* Si(100)-(2×1), with one H on each dimer atom, band of the antisymmetric deformation of CH3 bonded to O (6 modes per cell) at the reacting site after the step Si-H* + Hf(OMe)4 → Si-Hf(OMe)3* + MeOH, 1.2 nm² cell: r2SCAN+rVV10 (remark: not checked against measurements; the product may have lower forms) infrared intensity (per cell, field normal to the surface) 12 km/mol
* gaseous Si(GeH3)(NMe2)2, name: bis(dimethylamido)(germyl)silicon: ωB97M-V//ωB97X-D3(BJ) (remark: not checked against measurements) adiabatic ionization energy 5.22 eV
* α-cristobalite SiO2(101) with 4.9 single silanols per nm², band of the O-H stretch of weakly hydrogen-bonded OH bonded to Si (the higher in wavenumber of 2 such; 2 modes per cell) at the reacting site before the step O-H* + HfCp2Me2 → O-Hf(C5H5)2Me* + CH4, 1.6 nm² cell: rev-vdW-DF2 mean length of the stretching bonds 0.976 Å
* an N vacancy near the interface of h-BN on monolayer WSe2, 5.1 Å into the h-BN from interface 1, at a site bonded to 3 B: HSE06+D3(BJ) (remark: one site in one model; shallow levels aren't counted; includes a wider rearrangement of the stack) stable charge with the Fermi level at the VBM of monolayer WSe2 1 e, stable charge with the Fermi level at the CBM of monolayer WSe2 0.00 e
* InGaZnO₄ with an amorphous structure, Zn atom (bonded to 4 O; to 5 O without the defect; 3.74 Å from the defect) at an O vacancy with one H 4.2 Å away (charge -1; as H on metal; the missing O was bonded to 2 In, 1 Ga and 1 Zn; the metals nearest to the vacant site are In at 1.6 Å, In at 2.0 Å, Zn at 2.2 Å, Ga at 3.3 Å and Ga at 3.4 Å): r2SCAN (remark: such values missed their lab check; a learned potential made the glass; metals trap two of the electrons, and in HSE06 such forms are almost never as stable as charge +1; the sign means little, as η is near 1) quadrupole coupling C_Q of ⁶⁷Zn 18.0 MHz, field-gradient asymmetry η 0.96
* O vacancy with 2 N in place of 2 O beside it near the interface of Al2O3 on Al0.25Ga0.75N(0001), Ga-face (0001) Al₀.₂₅Ga₀.₇₅N/a-Al₂O₃ interface 1, 0.8 Å into the Al₂O₃: r2SCAN (remark: one site in one model; a metastable level in HSE06; the glass itself may hold the carrier; the same calculation in HSE06 missed its lab check) transition level above valence band of Al0.25Ga0.75N (+3/+2) 0.24 eV
* reaction CuO(iPr-amd)* → CuO* + iPr-amd* on Cu(111), iPr-amd: N,N'-diisopropylacetamidinate: RPBE//rev-vdW-DF2 (remark: this method puts whole depositions too far uphill) reaction energy (each species adsorbed separately) 0.79 eV
* W/Ag(2 ML)/Ru(0001) (single adatom, pseudomorphic film): PBEsol (remark: the same calculation in r2SCAN+rVV10 missed its lab check on metal adatoms; the adatom is metastable, as it's lower once it enters or rearranges the surface; the adatom is partly embedded, or the surface buckles under it; the added element's arrangement is assumed) adsorption energy from the free atom (negative if bound) -2.856 eV
* CdTe, substitutional Sb on the Cd site (Sb_Cd), best-case growth conditions for incorporation, μ_Sb = 0 eV and μ_Cd = -0.81 eV with the elemental standard states as zero: r2SCAN+rVV10 with HSE06 band edges (remark: not checked against measurements) formation energy with Fermi level at valence band top (charge +2) 0.32 eV, formation energy with Fermi level at valence band top (charge +1) 0.36 eV, formation energy with Fermi level at valence band top (charge -1) 3.30 eV, formation energy with Fermi level at valence band top (charge -2) 5.16 eV, formation energy with Fermi level in mid gap 1.14 eV
* the aqueous cleavage of the Si-Si bond of SiF3-SiH3 (a cluster model of silicon) by water (helped by NH3), 3 further explicit waters, etchant at 1 mol/L, associative path: r2SCAN-D4/SMD//B3LYP-D4 (remark: this method missed its lab check) Gibbs energy of the reactant complex relative to the separated reactants (25 °C) 24.4 kJ/mol, Gibbs energy of the first transition state relative to the separated reactants (Si-O forms and 2 H transfers, 25 °C) 25.9 kJ/mol, Gibbs energy of the first intermediate relative to the separated reactants (adduct, 25 °C) -36.4 kJ/mol, Gibbs energy of the second transition state relative to the separated reactants (Si-Si breaks, 25 °C) 35.5 kJ/mol, Gibbs energy of the second intermediate relative to the separated reactants (with the bond broken and a new group on the center, 25 °C) 18.2 kJ/mol, Gibbs energy of the third transition state relative to the separated reactants (2 H transfers, 25 °C) 12.1 kJ/mol
* AlN (0001) growth surface, 2×2, with N adatoms and H surface coverage, reaction H(g) + H* → H2(g) (abstraction by a radical) at a surface N adatom, surface supercell of 1.00 nm²: HSE06-D3(BJ)//r2SCAN+rVV10 (remark: r2SCAN+rVV10 missed its lab check on barriers) activation barrier (from the adsorbed state) 0.66 eV, transition-state energy (relative to the separated reactants) 0.65 eV, reverse barrier (from the adsorbed products) 0.07 eV, overall barrier (largest rise from any state to a later one, desorption included) 0.66 eV
* H₃O⁺-mediated Si–N hydrolysis in the SiN_x cluster model Si(NHSiH₃)F₂-NHSiH₃ in aqueous acid, microsolvated by 3 additional waters, etchant at 1 mol L⁻¹, second alternative to the lowest-energy path found, associative mechanism: PBE0-D3(BJ)/SMD//B3LYP-D4 (remark: this method missed its lab check; ωB97M-V's Si-N barriers are far below those from measured etch rates) Gibbs energy barrier at 25 °C (largest rise from the reactants or any minimum reached first) 58.8 kJ/mol
* clean Pd(111), Ga atom (in CH3Ga; bonded to C, and to 3 Pd of the surface) of reacted GaMe3 (split into CH3Ga (on Pd) and 2 × CH3 (on Pd)), areal coverage of 0.95 per square nanometer: RPBE ΔSCF on r2SCAN+rVV10 geometries (remark: not checked against measurements; other products may be lower) core-level Ga 2p3/2 binding-energy shift (relative to Ga bonded to 3 C in gaseous GaMe3, after adding the adsorbate-free surface's work function) -1.70 eV
* beta-Si₃N₄ (P6₃/m, hexagonal), defect pair of interstitial O and substitutional Hf on the Si site (Oᵢ–Hf_Si), net magnetization 1 μB (q = -1), 0 μB (q = -2), metastable geometry for q = -2: DD-r2SCAN (remark: one charge is never the lowest (negative U)) transition level above valence band (-1/-2) 2.90 eV, transition level below conduction band (-1/-2) 4.05 eV
* amorphous Ga-Zn mixed oxide with a molar Ga-to-Zn ratio of 1:2, O atom (neighbours Ga at 1.86 Å (which has 4 O), Zn at 1.95 Å (4 O), Zn at 1.97 Å (4 O), Zn at 2.20 Å (4 O)), defect-free, melt-quenched sample 2, broadened by 1 eV, energy scale aligned to the experimental peak of ZnO: LAK with a full core hole on r2SCAN geometries (remark: not checked against measurements; a learned potential made the glass) peak cross-section of the O K-edge absorption (1st of 3 peaks) 1.12 Mb, peak cross-section of the O K-edge absorption (2nd of 3 peaks) 0.92 Mb, peak cross-section of the O K-edge absorption (3rd of 3 peaks) 0.62 Mb
* P42/nmc tetragonal Hf₀.₅Zr₀.₅O₂:C (3.12% of anion sites) with charge-compensating V_O (3.12% of O sites), fully relaxed, single Hf₁₆Zr₁₆C₂O₆₀ SQS: HSE06 on r2SCAN+rVV10 geometries (remark: the same calculation in r2SCAN+rVV10 missed its lab check) energy relative to the polar Pca21 phase 7.5 meV per formula unit
* TiSi (Pnma, orthorhombic), substitutional Mg on the Si site (Mg_Si), rich limits from the elemental reference phases or the onset of spontaneous vacancy formation, neglecting secondary compound phases: PBEsol on r2SCAN geometries (remark: not checked against measurements) solution energy (Ti-rich, Mg from bulk Mg) 1.13 eV, solution energy (Si-rich, Mg from bulk Mg) 2.84 eV
* amorphous mixed oxide of indium, gallium and zinc in the atomic proportions 1:2:1, O atom (bonded to 2 Ga and 1 Zn; 3.06 Å from the defect) at interstitial H (charge -1; as H on metal; nearest metals Ga at 1.5 Å, Ga at 2.6 Å, Ga at 2.8 Å, Ga at 3.4 Å and Zn at 3.4 Å): r2SCAN (remark: such values missed their lab check; a learned potential made the glass; usually not the lowest form at this charge; includes a lasting rearrangement of the glass) quadrupole coupling C_Q of ¹⁷O 4.62 MHz, field-gradient asymmetry η 0.31
* Ta(110) with a terrace F density of 3.3 per nm², etch step *TaOF + *F → TaOF2(g) (the Ta is an adatom, and takes F from the terrace), cell area 1.23 nm²: transition-state theory on RPBE//r2SCAN+rVV10 (remark: not checked against measurements; its electronic state is in doubt; the products lie above the transition state) log10 of the rate constant of crossing the barrier in s⁻¹ (25 °C) -4.8, log10 of the rate constant of crossing the barrier in s⁻¹ (250 °C) 2.8, log10 of the rate constant of crossing the barrier in s⁻¹ (600 °C) 6.8
* amorphous mixed oxide of indium, gallium and zinc in the atomic proportions 2:1:2, O atom (neighbours Zn at 1.96 Å (which has 4 O), Zn at 2.09 Å (4 O), In at 2.18 Å (5 O), In at 2.20 Å (5 O)), quenched sample no. 5, free of defects: LAK ΔSCF on r2SCAN geometries (remark: not checked against measurements; a learned potential made the glass) core-level O 1s binding-energy shift (relative to its element's mean in the defect-free film) -0.21 eV
* Al on Ga's site near the interface of pseudomorphic Al0.25Ga0.75N on GaN(0001), 3.6 Å into the GaN from interface 1, the Ga face, (0001), of GaN against Al0.25Ga0.75N, at a site bonded to 4 N: HSE06 (remark: one site in one model; shallow levels aren't counted) stable charge across the gap of GaN 0.00 e
* GaAs, defect pair of substitutional Cu on the Ga site and an As-on-Ga antisite defect (Cu_Ga–As_Ga), energetically preferred configuration in each charge state: HSE06 transition level above the valence band top at a hydrostatic volume change of -1.5% (+1/0) 0.050 eV, transition level above the valence band top at a hydrostatic volume change of +1.5% (+1/0) 0.059 eV, transition level above the valence band top at -2% biaxial strain in the (001) plane in the most favourable orientation (+1/0) 0.038 eV, transition level above the valence band top at -1% strain under uniaxial stress along [110] in the most favourable orientation (+1/0) 0.045 eV, transition level above the valence band top at +1% strain under uniaxial stress along [110] in the most favourable orientation (+1/0) 0.039 eV
* free-standing (101) slab of polar orthorhombic (Pca21) Hf₀.₅Zr₀.₅O₂ with 8 cation layers, polarization along the c axis, alternating Hf/Zr layers, NH₂⁻ added to the positive side and H⁺ to the negative side, 1 of each per 37 Å² surface cell: r2SCAN+rVV10 (remark: not checked against measurements; the bare film is only metastable) energy change from the bare film (per pair of charges put on the faces, taking up NH3, negative if favorable) -2.740 eV
* monoclinic HfO2 (P21/c), S on O's site next to interstitial H, in its lowest form at each charge: r2SCAN (remark: not checked against measurements) relaxation volume (charge +3, Fermi level at the valence band top) 8.8 Å³, relaxation volume (charge +3, Fermi level at the conduction band bottom) 11.4 Å³, slope of the formation energy with tensile biaxial strain in the (001) plane (charge +3, Fermi level at the valence band top) -214 meV/%, slope of the formation energy with tensile strain under uniaxial stress along [100] (charge +3, Fermi level at the valence band top) 2 meV/%
* shorted FeCAP made of (001)-oriented Pca21 HfO₂ and (111)-oriented, nitrogen-terminated NbN electrodes, NaCl-type NbN strained onto a film of 8 cation planes, sharp-interface monodomain model, polarization relative to the cubic CaF₂-type structure: r2SCAN+rVV10 (remark: not checked against measurements; an electrode reconstructed) out-of-plane electric field in the film (negative if it opposes the polarization) 8.4 MV/cm
* theta-Al2O3 (C2/m), Mg on Al's site next to Si on Al's site, charge +1, spin 1/2, on the Al site with 4 O at a mean 1.77 Å and the Al site with 6 O at a mean 1.93 Å, about C1 symmetry, nucleus: O with 3 Al at 1.77 to 1.90 Å, 3.09 Å from the atom with the most spin: HSE06 (remark: HSE06, which gave the structure, may spread the hole too far) principal ¹⁷O hyperfine value (smallest in size) 0.95 MHz, principal ¹⁷O hyperfine value (middle in size) 1.02 MHz, principal ¹⁷O hyperfine value (largest in size) -11.6 MHz, core-polarization part of the isotropic ¹⁷O hyperfine coupling 3.29 MHz
* baddeleyite (ZrO₂), defect pair of substitutional Ti on the Zr site and substitutional F on the O site (Ti_Zr–F_O), q = +1, 3-fold coordinated O site, host O–Zr bond lengths 2.05–2.16 Å: r2SCAN Bader charge of O (one atom 2.0 Å from the defect's centre) -1.25 e, Bader charge of O (one atom 2.1 Å from the defect's centre) -1.21 e, Bader charge of O (one atom 2.2 Å from the defect's centre) -1.30 e, Bader charge of O (one atom 2.4 Å from the defect's centre) -1.33 e, Bader charge of Zr (one atom 2.8 Å from the defect's centre) 2.67 e, Bader charge of O (one atom 2.9 Å from the defect's centre) -1.29 e
* two parallel WSi₂N₄ layers in the registry midway between AbBcBbA BcCaCcB and AbBcBbA CaAbAaC, compressed along the stacking direction at 2 GPa, stacking written bottom first, anions in caps: LDA (remark: not checked against measurements) energy (enthalpy) relative to AbBcBbA BcCaCcB stacking 18.40 meV per unit cell, interlayer spacing between the facing atomic planes 2.887 Å
* N-substituted ZnTe (F-43m, Te-site dopant fraction 6.25%, dopant concentration 1.1×10²¹ cm⁻³), periodically arranged neutral impurities, cell dimensions from r2SCAN+rVV10 for the undoped crystal, no spin-orbit interaction: r2SCAN (remark: the same calculation in HSE06 missed its lab check) computed change in the band gap (undoped host with as many holes in jellium) 0.020 eV, rise of the absorption edge (undoped host with as many holes in jellium) 0.472 eV, optical effective mass (undoped host with as many holes in jellium) 0.547 m_e, unscreened plasma energy (undoped host with as many holes in jellium) 1.67 eV
* O vacancy with added N near the amorphous HfO₂/amorphous In₃GaZn₂O₈ interface, 0.0 Å from interface 2 on the amorphous HfO₂ side: HSE06 (remark: one site in one model) net spin moment (charge state +5) 0.00 μB, length of the N atom's shortest bond, to O (charge state +5) 1.227 Å, intrinsic atomic orbital (IAO) charge of the N atom (charge state +5) 0.32 e
* N on O's site with added H near the interface of amorphous Al2O3 on β-Ga2O3(-201), 3.3 Å inside β-phase Ga₂O₃ from interface #1: HSE06 (remark: one site in one model; the passivant doesn't stay bonded at the defect) net spin moment (charge state +6) 0.00 μB
* reaction Al(N(CH3)2)(dmap)* → Al(dmap)* + N(CH3)2* on Al/Cu-terminated θ-CuAl2(101), dmap: 1-dimethylamino-2-propoxide: harmonic transition-state theory on r2SCAN+rVV10//rev-vdW-DF2 (remark: the same calculation in rev-vdW-DF2 missed its lab check on barriers) log10 of the forward rate constant in s⁻¹ (200 °C) 5.2, log10 of the forward rate constant in s⁻¹ (300 °C) 6.8, log10 of the forward rate constant in s⁻¹ (400 °C) 7.9, log10 of the backward rate constant in s⁻¹ (300 °C, per site at unit coverages) 5.2